DFT results

PtPdSe4 (space group No. 2) by HSE06+D3(BJ) → volume per atom 18.8 Å³/atom